Relaxed structures from a DFT study of Si2H6 adsorbed on Si-terminated MnP-type RhSi(011) (axes b < a < c) precovered with 4.4 PF3 per nm²

They can include metastable forms and reference structures, such as a clean host or a free molecule. Learned potentials proposed many of the starting structures, and made any amorphous part.

A slab (F21H6P7Rh48Si50), relaxed in rev-vdW-DF2 with the first 48 atoms held:
132
Lattice="13.2151 0 0 -5.5688 11.9845 0 0 0 27.5" pbc="T T F"
Si 12.645 1.027 6
Si 5.431 1.414 6
Si 7.949 4.023 6
Si 0.735 4.41 6
Si 3.253 7.019 6
Si 9.255 7.406 6
Si -1.443 10.016 6
Si 4.559 10.403 6
Rh 10.353 0.718 6.726
Rh 1.421 2.201 6.726
Rh 5.657 3.714 6.726
Rh 9.94 5.197 6.726
Rh 0.961 6.71 6.726
Rh 5.244 8.194 6.726
Rh -3.735 9.707 6.726
Rh 0.548 11.19 6.726
Rh 3.475 0.243 6.992
Rh 7.711 1.756 6.992
Rh -1.221 3.239 6.992
Rh 3.015 4.752 6.992
Rh 7.298 6.235 6.992
Rh -1.681 7.748 6.992
Rh 2.602 9.231 6.992
Rh 6.838 10.744 6.992
Si 3.701 2.543 7.718
Si 9.702 2.93 7.718
Si -0.995 5.539 7.718
Si 5.006 5.926 7.718
Si 7.524 8.535 7.718
Si 0.31 8.922 7.718
Si 2.828 11.531 7.718
Si -4.386 11.918 7.718
Si 0.161 2.173 8.795
Si 6.162 2.559 8.795
Si 8.68 5.169 8.795
Si 1.466 5.556 8.795
Si 3.984 8.165 8.795
Si -3.23 8.552 8.795
Si -0.712 11.161 8.795
Si 5.289 11.548 8.795
Rh 6.848 0.35 9.521
Rh 11.084 1.863 9.521
Rh 2.152 3.346 9.521
Rh 6.388 4.859 9.521
Rh -2.544 6.343 9.521
Rh 1.692 7.856 9.521
Rh 5.975 9.339 9.521
Rh -3.004 10.852 9.521
Rh 4.216 1.404 9.73
Rh 8.451 2.909 9.736
Rh -0.485 4.399 9.723
Rh 3.759 5.911 9.732
Rh 8.039 7.396 9.73
Rh -0.939 8.904 9.725
Rh 3.333 10.385 9.713
Rh 7.583 11.906 9.727
Si 9.149 0.67 10.524
Si 1.894 1.104 10.512
Si 4.464 3.676 10.517
Si 10.405 4.102 10.516
Si -0.237 6.671 10.512
Si 5.719 7.093 10.502
Si 8.293 9.669 10.502
Si 1.012 10.099 10.516
Si 5.607 0.466 11.634
Si 11.728 0.787 11.612
Si 0.89 3.475 11.614
Si 7.028 3.773 11.627
Si 9.417 6.46 11.624
Si 2.318 6.764 11.612
Si 4.718 9.468 11.604
Si -2.352 9.767 11.618
Rh 3.308 0.192 12.219
Rh -1.389 3.2 12.209
Rh 3.027 4.574 12.219
Rh 7.125 6.177 12.221
Rh -1.659 7.572 12.215
Rh 2.433 9.18 12.204
Rh 6.867 10.563 12.195
Rh 7.721 1.585 12.255
Rh 4.174 11.617 12.678
Rh 0.655 1.151 12.84
Rh 5.016 2.599 12.832
Rh 9.194 4.168 12.845
Rh 0.334 5.602 12.845
Rh 4.485 7.154 12.791
Rh 8.85 8.59 12.826
Rh -0.192 10.156 12.838
Si 6.515 8.36 12.948
Si 9.962 1.952 12.986
Si 2.677 2.36 12.975
Si 5.254 4.941 12.984
Si -1.994 5.365 13.001
Si 0.567 7.944 12.976
Si -4.124 10.929 12.956
Si 1.861 11.342 13.022
H 4.786 11.082 14.469
P -0.013 0.994 14.949
P 3.971 7.275 14.936
P 5.086 2.164 15.015
P 8.687 4.12 15.007
P 0.529 5.097 15
P 8.921 8.15 15.008
P -0.736 10.077 14.993
F 11.785 1.493 15.475
F 2.526 7.554 15.531
F -1.282 8.725 15.613
F -1.793 11.053 15.648
F 7.541 11.532 15.611
F 5.968 1.033 15.688
F 8.102 2.804 15.665
F -0.412 4.004 15.652
F 1.885 4.607 15.655
F 7.683 5.13 15.688
F 9.793 7.01 15.672
F 7.553 7.818 15.748
H 2.808 10.368 15.734
F 3.726 1.823 15.76
F 4.727 8.409 15.753
Si 3.977 11.283 15.791
H 9.05 0.696 15.854
F 4.356 6.084 15.905
F 5.488 3.358 15.967
F 9.894 4.293 16.013
F 0.195 6.248 16.029
F -3.886 9.328 15.977
F 0.877 1.641 16.079
F 0.418 10.287 16.053
H 6.309 9.792 17.5
Si 5.289 10.853 17.708
H 11.519 0.133 18.143
H 4.326 10.418 18.764

A slab (F21H6P7Rh48Si50), relaxed in rev-vdW-DF2 with the first 48 atoms held:
132
Lattice="13.2151 0 0 -5.5688 11.9845 0 0 0 27.5" pbc="T T F"
Si 12.645 1.027 6
Si 5.431 1.414 6
Si 7.949 4.023 6
Si 0.735 4.41 6
Si 3.253 7.019 6
Si 9.255 7.406 6
Si -1.443 10.016 6
Si 4.559 10.403 6
Rh 10.353 0.718 6.726
Rh 1.421 2.201 6.726
Rh 5.657 3.714 6.726
Rh 9.94 5.197 6.726
Rh 0.961 6.71 6.726
Rh 5.244 8.194 6.726
Rh -3.735 9.707 6.726
Rh 0.548 11.19 6.726
Rh 3.475 0.243 6.992
Rh 7.711 1.756 6.992
Rh -1.221 3.239 6.992
Rh 3.015 4.752 6.992
Rh 7.298 6.235 6.992
Rh -1.681 7.748 6.992
Rh 2.602 9.231 6.992
Rh 6.838 10.744 6.992
Si 3.701 2.543 7.718
Si 9.702 2.93 7.718
Si -0.995 5.539 7.718
Si 5.006 5.926 7.718
Si 7.524 8.535 7.718
Si 0.31 8.922 7.718
Si 2.828 11.531 7.718
Si -4.386 11.918 7.718
Si 0.161 2.173 8.795
Si 6.162 2.559 8.795
Si 8.68 5.169 8.795
Si 1.466 5.556 8.795
Si 3.984 8.165 8.795
Si -3.23 8.552 8.795
Si -0.712 11.161 8.795
Si 5.289 11.548 8.795
Rh 6.848 0.35 9.521
Rh 11.084 1.863 9.521
Rh 2.152 3.346 9.521
Rh 6.388 4.859 9.521
Rh -2.544 6.343 9.521
Rh 1.692 7.856 9.521
Rh 5.975 9.339 9.521
Rh -3.004 10.852 9.521
Rh 4.211 1.403 9.73
Rh 8.452 2.909 9.715
Rh -0.481 4.398 9.734
Rh 3.756 5.912 9.733
Rh 8.039 7.4 9.726
Rh -0.939 8.903 9.731
Rh 3.339 10.389 9.725
Rh 7.58 11.903 9.729
Si 9.173 0.675 10.512
Si 1.889 1.104 10.526
Si 4.457 3.676 10.508
Si 10.416 4.089 10.504
Si -0.235 6.671 10.524
Si 5.71 7.105 10.498
Si 8.284 9.672 10.511
Si 1.018 10.087 10.508
Si 5.594 0.467 11.613
Si 11.724 0.786 11.633
Si 0.907 3.459 11.634
Si 7.018 3.771 11.599
Si 9.421 6.47 11.616
Si 2.318 6.761 11.621
Si 4.717 9.476 11.621
Si -2.36 9.759 11.613
Rh 3.318 0.185 12.229
Rh 7.74 1.571 12.191
Rh -1.377 3.175 12.24
Rh 3.038 4.568 12.228
Rh 7.116 6.191 12.188
Rh -1.659 7.57 12.235
Rh 2.431 9.171 12.214
Rh 6.862 10.572 12.222
Rh 9.201 4.162 12.615
Rh 0.692 1.159 12.843
Rh 5.058 2.603 12.814
Rh 0.337 5.593 12.844
Rh 4.487 7.158 12.818
Rh 8.846 8.578 12.841
Rh -0.202 10.152 12.833
Rh 4.161 11.596 12.848
Si 5.268 4.953 12.947
Si 9.951 1.965 13.001
Si 2.729 2.35 13.017
Si -2.006 5.351 13.004
Si 0.566 7.937 13.004
Si 6.515 8.357 12.966
Si -4.122 10.919 12.963
Si 1.833 11.344 12.96
H 8.435 4.203 14.439
P 5.581 2.32 14.949
P 0.308 1.016 15.036
P 0.515 5.077 14.996
P 4.032 7.096 14.995
P 8.973 7.969 14.969
P -0.775 10.179 14.976
P 4.264 11.143 15.025
F 6.826 1.494 15.486
H 10.06 2.692 15.524
F 8.152 6.697 15.472
F -2.251 10.422 15.513
F -0.406 3.95 15.629
H 10.456 5.064 15.576
F 2.628 7.447 15.637
F 5.981 3.674 15.687
Si 9.39 4.018 15.651
F 1.868 4.607 15.663
F -2.881 7.606 15.692
F 3.237 10.121 15.673
F 5.572 10.625 15.742
F 12.153 1.333 15.76
F 4.284 5.755 15.8
F -4.99 11.612 15.752
F 4.941 7.998 15.925
F -0.438 8.919 15.873
F -0.06 11.238 15.906
F 9.514 0.349 16.019
F 4.514 1.842 16.016
F 1.264 1.859 15.974
F 0.143 6.203 16.038
F 8.424 8.964 16.062
Si 8.278 4.158 17.73
H 7.291 5.271 17.758
H 7.613 2.86 18.036
H 9.353 4.411 18.736

A slab (F21H6P7Rh48Si50), relaxed in rev-vdW-DF2 with the first 48 atoms held:
132
Lattice="13.2151 0 0 -5.5688 11.9845 0 0 0 27.5" pbc="T T F"
Si 12.645 1.027 6
Si 5.431 1.414 6
Si 7.949 4.023 6
Si 0.735 4.41 6
Si 3.253 7.019 6
Si 9.255 7.406 6
Si -1.443 10.016 6
Si 4.559 10.403 6
Rh 10.353 0.718 6.726
Rh 1.421 2.201 6.726
Rh 5.657 3.714 6.726
Rh 9.94 5.197 6.726
Rh 0.961 6.71 6.726
Rh 5.244 8.194 6.726
Rh -3.735 9.707 6.726
Rh 0.548 11.19 6.726
Rh 3.475 0.243 6.992
Rh 7.711 1.756 6.992
Rh -1.221 3.239 6.992
Rh 3.015 4.752 6.992
Rh 7.298 6.235 6.992
Rh -1.681 7.748 6.992
Rh 2.602 9.231 6.992
Rh 6.838 10.744 6.992
Si 3.701 2.543 7.718
Si 9.702 2.93 7.718
Si -0.995 5.539 7.718
Si 5.006 5.926 7.718
Si 7.524 8.535 7.718
Si 0.31 8.922 7.718
Si 2.828 11.531 7.718
Si -4.386 11.918 7.718
Si 0.161 2.173 8.795
Si 6.162 2.559 8.795
Si 8.68 5.169 8.795
Si 1.466 5.556 8.795
Si 3.984 8.165 8.795
Si -3.23 8.552 8.795
Si -0.712 11.161 8.795
Si 5.289 11.548 8.795
Rh 6.848 0.35 9.521
Rh 11.084 1.863 9.521
Rh 2.152 3.346 9.521
Rh 6.388 4.859 9.521
Rh -2.544 6.343 9.521
Rh 1.692 7.856 9.521
Rh 5.975 9.339 9.521
Rh -3.004 10.852 9.521
Rh 4.21 1.403 9.729
Rh 8.452 2.909 9.716
Rh -0.483 4.398 9.741
Rh 3.755 5.911 9.727
Rh 8.038 7.4 9.725
Rh -0.938 8.905 9.733
Rh 3.34 10.39 9.73
Rh 7.579 11.904 9.727
Si 9.172 0.679 10.508
Si 1.887 1.103 10.523
Si 4.458 3.677 10.503
Si 10.415 4.086 10.513
Si -0.235 6.672 10.522
Si 5.707 7.104 10.502
Si 8.286 9.673 10.509
Si 1.022 10.085 10.509
Si 5.589 0.468 11.611
Si 11.722 0.789 11.634
Si 0.901 3.459 11.631
Si 7.015 3.77 11.598
Si 9.421 6.469 11.614
Si 2.328 6.768 11.625
Si 4.72 9.465 11.621
Si -2.365 9.759 11.615
Rh 3.313 0.188 12.223
Rh 7.733 1.567 12.191
Rh 3.04 4.575 12.215
Rh 7.12 6.195 12.188
Rh -1.661 7.566 12.236
Rh 2.432 9.167 12.228
Rh 6.867 10.575 12.214
Rh -1.381 3.173 12.264
Rh 9.193 4.162 12.62
Rh 0.689 1.162 12.849
Rh 5.05 2.604 12.812
Rh 0.336 5.587 12.83
Rh 4.5 7.164 12.841
Rh 8.854 8.584 12.838
Rh -0.204 10.149 12.821
Rh 4.16 11.59 12.823
Si 5.267 4.957 12.942
Si 9.94 1.963 13.006
Si 2.724 2.356 13.005
Si -2.011 5.349 13.011
Si 0.566 7.933 12.996
Si 6.526 8.36 12.969
Si -4.123 10.927 12.975
Si 1.829 11.343 12.953
H 8.319 4.183 14.429
P 0.282 1.047 15.035
P 5.495 2.336 14.964
P 0.599 5.12 14.988
P 4.139 7.066 15.037
P 9.021 7.999 14.969
P -0.745 10.181 14.974
P 4.295 11.111 14.992
F 6.799 1.629 15.534
F 1.565 3.99 15.543
F 8.192 6.76 15.519
F -2.208 10.437 15.537
H 9.816 2.626 15.61
F 5.198 9.959 15.595
F 5.72 3.72 15.729
Si 9.192 3.981 15.696
H 10.277 4.995 15.664
F 3.694 5.71 15.724
F -2.823 7.619 15.666
F 7.413 11.683 15.688
F -0.683 2.031 15.805
F 3.167 8.03 15.82
F 2.959 10.762 15.776
F -0.647 4.746 15.892
F 1.092 6.311 15.902
F 5.425 7.285 15.935
F -0.399 8.916 15.864
F -0.002 11.235 15.886
F 10.325 0.275 15.978
F 1.548 1.219 15.966
F 4.45 1.742 15.989
F 8.528 9.043 16.046
Si 8.021 4.213 17.734
H 7.058 5.348 17.696
H 7.322 2.947 18.093
H 9.081 4.491 18.75

A slab (F21H6P7Rh48Si50), relaxed in rev-vdW-DF2 with the first 48 atoms held:
132
Lattice="13.2151 0 0 -5.5688 11.9845 0 0 0 27.5" pbc="T T F"
Si 12.645 1.027 6
Si 5.431 1.414 6
Si 7.949 4.023 6
Si 0.735 4.41 6
Si 3.253 7.019 6
Si 9.255 7.406 6
Si -1.443 10.016 6
Si 4.559 10.403 6
Rh 10.353 0.718 6.726
Rh 1.421 2.201 6.726
Rh 5.657 3.714 6.726
Rh 9.94 5.197 6.726
Rh 0.961 6.71 6.726
Rh 5.244 8.194 6.726
Rh -3.735 9.707 6.726
Rh 0.548 11.19 6.726
Rh 3.475 0.243 6.992
Rh 7.711 1.756 6.992
Rh -1.221 3.239 6.992
Rh 3.015 4.752 6.992
Rh 7.298 6.235 6.992
Rh -1.681 7.748 6.992
Rh 2.602 9.231 6.992
Rh 6.838 10.744 6.992
Si 3.701 2.543 7.718
Si 9.702 2.93 7.718
Si -0.995 5.539 7.718
Si 5.006 5.926 7.718
Si 7.524 8.535 7.718
Si 0.31 8.922 7.718
Si 2.828 11.531 7.718
Si -4.386 11.918 7.718
Si 0.161 2.173 8.795
Si 6.162 2.559 8.795
Si 8.68 5.169 8.795
Si 1.466 5.556 8.795
Si 3.984 8.165 8.795
Si -3.23 8.552 8.795
Si -0.712 11.161 8.795
Si 5.289 11.548 8.795
Rh 6.848 0.35 9.521
Rh 11.084 1.863 9.521
Rh 2.152 3.346 9.521
Rh 6.388 4.859 9.521
Rh -2.544 6.343 9.521
Rh 1.692 7.856 9.521
Rh 5.975 9.339 9.521
Rh -3.004 10.852 9.521
Rh 4.216 1.403 9.74
Rh 8.453 2.912 9.728
Rh -0.485 4.399 9.722
Rh 3.759 5.91 9.725
Rh 8.04 7.396 9.733
Rh -0.947 8.91 9.734
Rh 3.338 10.39 9.726
Rh 7.581 11.898 9.731
Si 9.153 0.678 10.506
Si 1.897 1.092 10.516
Si 4.471 3.677 10.492
Si 10.407 4.105 10.518
Si -0.268 6.699 10.464
Si 5.716 7.093 10.522
Si 8.29 9.668 10.523
Si 1.014 10.091 10.524
Si 5.592 0.442 11.63
Si 11.723 0.767 11.61
Si 0.901 3.437 11.601
Si 7.041 3.77 11.618
Si 9.433 6.454 11.641
Si 2.355 6.778 11.609
Si 4.713 9.449 11.617
Si -2.375 9.778 11.647
Rh 3.297 0.18 12.25
Rh 7.73 1.566 12.216
Rh -1.39 3.171 12.22
Rh 3.038 4.556 12.182
Rh 7.129 6.18 12.228
Rh 2.437 9.176 12.213
Rh 6.848 10.558 12.225
Rh -1.682 7.583 12.264
Rh 0.333 5.614 12.471
Rh 0.665 1.18 12.819
Rh 5.03 2.584 12.801
Rh 9.204 4.162 12.811
Rh 8.839 8.597 12.828
Rh -0.19 10.143 12.844
Rh 4.166 11.586 12.833
Si 5.264 4.929 12.944
Rh 4.471 7.127 12.871
Si 9.954 1.943 12.959
Si 2.697 2.37 12.984
Si -1.938 5.345 13.021
Si 0.577 7.902 12.986
Si 6.494 8.341 12.998
Si -4.158 10.95 13.032
Si 1.841 11.338 13.014
P 0.092 1.607 14.92
P 5.162 2.172 14.982
P 8.786 4.094 14.999
P 3.725 6.867 14.965
P 8.944 8.188 15.016
P -0.615 10.067 15.028
P 4.468 11.079 14.975
F 11.827 1.668 15.496
F 0.573 3.003 15.49
F 3.456 5.398 15.502
F 2.365 7.488 15.495
F 6.049 1.04 15.639
F 3.733 9.841 15.626
F 5.901 10.803 15.594
F 8.294 2.759 15.695
F 7.809 5.088 15.741
F 9.842 7.076 15.691
F -1.145 8.733 15.698
F 3.82 1.871 15.778
F 7.6 7.871 15.797
F -1.591 11.068 15.761
F 5.628 3.372 15.898
F 10.057 4.312 15.919
H -0.44 5.745 15.936
F -3.836 9.406 15.927
F 9.554 0.167 16.027
F 0.641 10.255 15.971
F 0.708 0.703 16.062
F 4.665 7.326 16.143
H 1.379 5.147 17.419
Si 0.006 5.73 17.366
H 0.072 7.142 17.851
H 11.657 3.073 18.201
Si -1.444 4.472 18.712
H 10.411 5.086 18.751
H -0.903 4.427 20.103

A slab (F21H6P7Rh48Si50), relaxed in rev-vdW-DF2 with the first 48 atoms held:
132
Lattice="13.2151 0 0 -5.5688 11.9845 0 0 0 27.5" pbc="T T F"
Si 12.645 1.027 6
Si 5.431 1.414 6
Si 7.949 4.023 6
Si 0.735 4.41 6
Si 3.253 7.019 6
Si 9.255 7.406 6
Si -1.443 10.016 6
Si 4.559 10.403 6
Rh 10.353 0.718 6.726
Rh 1.421 2.201 6.726
Rh 5.657 3.714 6.726
Rh 9.94 5.197 6.726
Rh 0.961 6.71 6.726
Rh 5.244 8.194 6.726
Rh -3.735 9.707 6.726
Rh 0.548 11.19 6.726
Rh 3.475 0.243 6.992
Rh 7.711 1.756 6.992
Rh -1.221 3.239 6.992
Rh 3.015 4.752 6.992
Rh 7.298 6.235 6.992
Rh -1.681 7.748 6.992
Rh 2.602 9.231 6.992
Rh 6.838 10.744 6.992
Si 3.701 2.543 7.718
Si 9.702 2.93 7.718
Si -0.995 5.539 7.718
Si 5.006 5.926 7.718
Si 7.524 8.535 7.718
Si 0.31 8.922 7.718
Si 2.828 11.531 7.718
Si -4.386 11.918 7.718
Si 0.161 2.173 8.795
Si 6.162 2.559 8.795
Si 8.68 5.169 8.795
Si 1.466 5.556 8.795
Si 3.984 8.165 8.795
Si -3.23 8.552 8.795
Si -0.712 11.161 8.795
Si 5.289 11.548 8.795
Rh 6.848 0.35 9.521
Rh 11.084 1.863 9.521
Rh 2.152 3.346 9.521
Rh 6.388 4.859 9.521
Rh -2.544 6.343 9.521
Rh 1.692 7.856 9.521
Rh 5.975 9.339 9.521
Rh -3.004 10.852 9.521
Rh 4.217 1.403 9.74
Rh 8.453 2.913 9.729
Rh -0.486 4.399 9.722
Rh 3.76 5.91 9.724
Rh 8.04 7.396 9.733
Rh -0.947 8.909 9.733
Rh 3.338 10.39 9.726
Rh 7.581 11.898 9.731
Si 9.152 0.678 10.507
Si 1.897 1.092 10.514
Si 4.472 3.676 10.493
Si 10.407 4.105 10.519
Si -0.269 6.698 10.465
Si 5.716 7.094 10.52
Si 8.29 9.669 10.522
Si 1.013 10.092 10.526
Si 5.594 0.443 11.633
Si 11.723 0.768 11.61
Si 0.9 3.439 11.601
Si 7.039 3.769 11.619
Si 9.433 6.453 11.641
Si 2.353 6.778 11.607
Si 4.713 9.45 11.615
Si -2.374 9.779 11.648
Rh 3.299 0.179 12.249
Rh 7.731 1.566 12.218
Rh -1.391 3.173 12.221
Rh 3.039 4.557 12.179
Rh 7.127 6.181 12.226
Rh 2.438 9.177 12.214
Rh 6.848 10.557 12.225
Rh -1.683 7.584 12.265
Rh 0.331 5.615 12.474
Rh 0.665 1.18 12.816
Rh 5.03 2.586 12.807
Rh 9.202 4.163 12.812
Rh 8.839 8.597 12.824
Rh -0.188 10.144 12.847
Rh 4.17 11.588 12.834
Si 5.263 4.93 12.947
Rh 4.468 7.127 12.868
Si 9.954 1.945 12.962
Si 2.698 2.37 12.974
Si -1.94 5.345 13.024
Si 0.577 7.903 12.984
Si 6.493 8.341 12.998
Si -4.157 10.95 13.032
Si 1.845 11.338 13.021
P 0.111 1.624 14.92
P 5.131 2.172 14.992
P 8.748 4.097 14.993
P 3.707 6.873 14.954
P 8.954 8.187 15.01
P -0.595 10.06 15.035
P 4.509 11.094 14.973
F 11.854 1.724 15.51
F 0.629 3.015 15.471
F 3.343 5.411 15.459
F 2.39 7.564 15.506
F 3.841 9.827 15.64
F 5.961 10.881 15.575
F 6.024 1.052 15.661
F 8.227 2.763 15.669
F 7.75 5.094 15.704
F 9.845 7.064 15.677
F -1.1 8.718 15.71
F 3.78 1.845 15.762
F 7.613 7.886 15.802
F -1.572 11.049 15.782
F 5.558 3.378 15.92
H 0.069 5.792 15.921
F -3.803 9.399 15.918
F 9.565 0.168 16.026
F 9.987 4.308 15.951
F 0.671 10.261 15.965
F 0.72 0.719 16.064
F 4.678 7.247 16.138
Si -0.112 5.596 17.396
H -1.109 4.506 17.606
H 2.487 3.79 17.857
H -0.66 6.861 17.973
H 2.892 6.131 18.368
Si 1.897 5.022 18.46
H 1.618 4.759 19.904

A slab (F21H6P7Rh48Si50), relaxed in rev-vdW-DF2 with the first 48 atoms held:
132
Lattice="13.2151 0 0 -5.5688 11.9845 0 0 0 27.5" pbc="T T F"
Si 12.645 1.027 6
Si 5.431 1.414 6
Si 7.949 4.023 6
Si 0.735 4.41 6
Si 3.253 7.019 6
Si 9.255 7.406 6
Si -1.443 10.016 6
Si 4.559 10.403 6
Rh 10.353 0.718 6.726
Rh 1.421 2.201 6.726
Rh 5.657 3.714 6.726
Rh 9.94 5.197 6.726
Rh 0.961 6.71 6.726
Rh 5.244 8.194 6.726
Rh -3.735 9.707 6.726
Rh 0.548 11.19 6.726
Rh 3.475 0.243 6.992
Rh 7.711 1.756 6.992
Rh -1.221 3.239 6.992
Rh 3.015 4.752 6.992
Rh 7.298 6.235 6.992
Rh -1.681 7.748 6.992
Rh 2.602 9.231 6.992
Rh 6.838 10.744 6.992
Si 3.701 2.543 7.718
Si 9.702 2.93 7.718
Si -0.995 5.539 7.718
Si 5.006 5.926 7.718
Si 7.524 8.535 7.718
Si 0.31 8.922 7.718
Si 2.828 11.531 7.718
Si -4.386 11.918 7.718
Si 0.161 2.173 8.795
Si 6.162 2.559 8.795
Si 8.68 5.169 8.795
Si 1.466 5.556 8.795
Si 3.984 8.165 8.795
Si -3.23 8.552 8.795
Si -0.712 11.161 8.795
Si 5.289 11.548 8.795
Rh 6.848 0.35 9.521
Rh 11.084 1.863 9.521
Rh 2.152 3.346 9.521
Rh 6.388 4.859 9.521
Rh -2.544 6.343 9.521
Rh 1.692 7.856 9.521
Rh 5.975 9.339 9.521
Rh -3.004 10.852 9.521
Rh 4.217 1.399 9.739
Rh 8.451 2.931 9.733
Rh -0.476 4.406 9.736
Rh 8.037 7.383 9.729
Rh -0.941 8.895 9.731
Rh 7.584 11.896 9.742
Rh 3.756 5.931 9.753
Rh 3.326 10.402 9.884
Si 9.142 0.735 10.467
Si 1.911 1.092 10.519
Si 4.419 3.707 10.48
Si 10.418 4.11 10.504
Si -0.245 6.678 10.538
Si 5.761 7.06 10.461
Si 8.311 9.654 10.509
Si 0.991 10.073 10.596
Si 5.632 0.463 11.63
Si 11.717 0.827 11.594
Si 0.909 3.482 11.643
Si 7.007 3.781 11.623
Si 9.42 6.472 11.619
Si 2.277 6.793 11.629
Si 4.717 9.387 11.556
Si -2.319 9.8 11.627
Rh 7.773 1.576 12.223
Rh -1.401 3.219 12.218
Rh 6.814 10.54 12.219
Rh 3.332 0.189 12.287
Rh 2.996 4.592 12.29
Rh 7.139 6.156 12.255
Rh -1.674 7.598 12.258
Rh 5.022 2.633 12.492
Rh 4.524 7.147 12.537
Rh 0.678 1.169 12.608
Rh 2.522 9.123 12.655
Rh 4.216 11.591 12.698
Rh 9.165 4.173 12.818
Rh 8.862 8.606 12.817
Rh 0.322 5.618 12.87
Rh -0.119 10.225 12.888
Si -4.142 10.95 12.948
Si 2.72 2.353 13.045
Si -2.01 5.36 13.014
Si 6.538 8.299 12.993
Si 9.984 1.999 13.113
Si 5.226 4.931 13.055
Si 0.47 7.956 13.077
Si 1.889 11.441 13.09
H 5.528 10.685 13.467
H 0.041 1.186 14.578
P 3.233 8.631 14.694
H 10.248 1.852 14.826
Si 10.299 0.228 14.931
P 8.421 4.135 14.904
P 0.578 5.022 14.998
P 9.201 8.139 14.963
P -0.585 10.706 15.038
F 4.642 9.014 15.333
F 7.42 3.007 15.391
F 3.053 7.202 15.362
F 9.957 6.85 15.512
F -0.297 3.857 15.634
F 1.969 4.536 15.594
F 7.637 5.352 15.555
F -1.887 11.456 15.554
Si 12.529 0.375 15.663
F 0.447 11.733 15.685
F -3.197 9.191 15.816
F 2.387 9.411 15.797
H 7.635 11.04 15.826
F 7.949 8.075 15.935
H 9.27 0.101 16.011
F 9.495 3.969 16.057
F 0.268 6.125 16.088
F -0.5 9.608 16.17
H 12.589 1.144 16.944
P 4.985 5.294 17.024
P 2.459 1.755 17.145
F 3.974 2.263 17.121
F 5.503 6.788 17.23
F 5.975 4.586 18.049
F 3.715 5.385 17.978
F 2.655 0.549 18.163
F 1.891 2.816 18.183
